DFT results

NbVO5 in Cc, no. 9, [010] axis strained by +3%, remaining dimensions unchanged / LAK (remark: doubtful) / effective mass of electrons 1.95 m_e
gupeiite (Fe3Si) / DFT-r2SCAN / total magnetic moment per atom 1.7 μB per atom [experiment: saturation moment per atom 1.2 μB (DO3, extrapolated to 0 K)]
Ta3Nb2CN4 in P3m1 / DFT-PBEsol / heat of formation -1.2 eV per atom
Ca4Hf3O10 in I4/mmm, no. 139 / SevenNet-0 (machine-learned potential) (remark: without LO-TO splitting) / highest phonon wavenumber at q = 0 (without LO–TO splitting) 795 cm⁻¹
CrFe5Pt in R3m, no. 160 / DFT-r2SCAN (remark: doubtful) / lowest q = 0 optical phonon frequency ν_opt (minus sign if imaginary) 23.84 cm⁻¹
AuZn5Ga4 in R-3m / SG4 (remark: doubtful: it includes the strain energy of another functional's geometry) / heat of formation 0.0 eV per atom
SrCuSn2Ge in I4mm, no. 107 / PET-OMat-S (machine-learned potential) / lowest q = 0 optical phonon frequency ν_opt (minus sign if imaginary) 66.84 cm⁻¹
Ga3AlSe3S in P3m1 / rev-vdW-DF2 (remark: doubtful) / effective mass of electrons 0.48 m_e
bcc Ar / WC / computed direct gap Eg,dir 8.790 eV [experiment: Ar (fcc, Fm-3m): band gap 14.15 eV]
Ta2Re4W in C2/m, no. 12 / r2SCAN+SOC / cell volume per atom 16 Å³ per atom
Lu2CuN3 in Immm, on the lattice of La2CuN3 / DFT-PBEsol / computed band gap 0.0 eV
LiKPb2Cl6 in R3 / SevenNet-l3i5 (machine-learned potential) / Hill shear modulus 5.96 GPa / E_VRH 16.09 GPa / elastic stiffness coefficient c11 25.25 GPa / elastic stiffness coefficient c12 16.51 GPa / elastic stiffness coefficient c13 13.49 GPa / elastic stiffness coefficient c33 24.33 GPa
nitronium nitrate (N2O5) / evGW@r2SCAN / computed band gap 7.3 eV
Ru2NiAl in P4/mmm, no. 123 / PET-OMat-S (machine-learned potential) / elastic stiffness coefficient c44 159.8 GPa / Voigt-Reuss-Hill Poisson ratio ν_VRH 0.308 / longitudinal wave speed cL in a polycrystal 6.177 km/s / polycrystalline transverse sound velocity 3.254 km/s / Debye temperature from elastic constants 462.0 K
nine-layer rhombohedral BaRuO3, (0001) plane strained biaxially by +1% / DFT-PBEsol / computed band gap 0.0 eV
VAg2 in Cmcm, no. 63 / MACE-MPA-0 (machine-learned potential) / cell volume per atom 17 Å³ per atom
Li3CuI4 in Amm2, no. 38 / DFT-PBEsol / lowest q = 0 optical phonon frequency ν_opt (minus sign if imaginary) 28.43 cm⁻¹ / mean clamped-ion dielectric constant 3.935 / n_avg (long-wavelength limit, mean over directions) 1.984
CaAgTeF in P4/nmm, no. 129 / DD-r2SCANH / computed direct gap Eg,dir 2.558 eV
CsPCl6 in F-43m, no. 216 / DFT-PBEsol / Voigt-Reuss-Hill Poisson ratio ν_VRH 0.341 / longitudinal wave speed cL in a polycrystal 1.837 km/s / polycrystalline transverse sound velocity 0.903 km/s / Debye temperature from elastic constants 94.47 K
Pb6S5Se in C2/m, +1.6% uniaxial strain along [100] / DFT-r2SCAN / cell volume per atom 27 Å³ per atom
RbK2P in Pm-3m / DFT-PBEsol / heat of formation 0.0 eV per atom
AmOCl in P4/nmm, +2.25% uniaxial strain along [110] / DFT-HSE06 / total magnetic moment per atom 2.0 μB per atom
NaCdF3 in R3c, no. 161, +2% strain applied along the [11-20] axis / DD-PBE0 / computed band gap 8.3 eV
Hf6InBi in Pm-3, no. 200 / r2SCAN+rVV10 (remark: doubtful: it includes the strain energy of another functional's geometry) / heat of formation -0.1 eV per atom
Hf4SnS9Se in P3m1, no. 156, under 4 GPa / TASK / hole conductivity effective mass (directional harmonic mean) 0.360 m_e
Mo3Ru2Ni in P-6m2, no. 187 / DFT-PBEsol / heat of formation 0.1 eV per atom
SrMoS4 in I41/amd, +1.5% biaxial strain in the (001) plane / DFT-PBEsol / cell volume per atom 29 Å³ per atom
Bi4As2Te3 in P-3m1, no. 164 / HSE06+D3 / cell volume per atom 31 Å³ per atom
Ag3POSe3 in Cm, no. 8 / SevenNet-0 (machine-learned potential) / heat of formation -0.4 eV per atom
C5FeSe5 in C2/c, +2% biaxial strain in the (100) plane, other dimensions held / MS-PBEl / computed direct gap Eg,dir 1.893 eV
Pd4Te3SeCl8 in Cm / MACE-MPA-0+D3(BJ) (machine-learned potential) / heat of formation -0.6 eV per atom
Ag2Se in Cmcm, no. 63, at the lattice parameters of Ag2S / DFT-r2SCAN (remark: doubtful) / hole conductivity effective mass (directional harmonic mean) 0.460 m_e [experiment: unstrained Ag2Se (P212121): hole mass 0.54 m_e]